Calculated properties

Formula  Case  Functional  Remark  Result
dimer-reconstructed Si(100)-(2×1) surface with each dimer atom capped by one H  etch step (*Si)2(*SiH)SiCl + HCl(g) → (*Si)(*SiH)SiCl2 + *SiH (HCl breaking the Si-Si back bond), surface area of 1.18 nm² per cell  transition-state theory on HSE06-D3(BJ)//r2SCAN+rVV10  r2SCAN+rVV10 missed its lab check on barriers; other bonds change too  common logarithm of the reaction frequency per free site in s⁻¹ at 25 °C, gas supplied at 1 Torr -21.4; common logarithm of the reaction frequency per free site in s⁻¹ at 250 °C, gas supplied at 1 Torr -11.0; common logarithm of the reaction frequency per free site in s⁻¹ at 600 °C, gas supplied at 1 Torr -5.3; log10(k/s⁻¹) from the adsorbed state at 25 °C -15.6; log10(k/s⁻¹) from the adsorbed state at 250 °C -3.8
α-cristobalite SiO$_2$(101) with a surface fluorine density of 4.9 nm⁻²  etch step (*O)3SiF + Cl(g) → (*O)2SiClF + *O• (Cl• breaking the Si-O back bond, from the Si side), simulation cell of 1.63 nm²  transition-state theory on r2SCAN+rVV10  this method missed its lab check on barriers; a lower path may exist; semilocal DFT tends to lower or remove radicals' barriers; without the halogen atom's spin-orbit coupling  decadic logarithm of the barrier-crossing frequency per vacant site in s⁻¹ from the gas at 1 Torr and 25 °C -15.0; decadic logarithm of the barrier-crossing frequency per vacant site in s⁻¹ from the gas at 1 Torr and 250 °C -6.7; decadic logarithm of the barrier-crossing frequency per vacant site in s⁻¹ from the gas at 1 Torr and 600 °C -2.1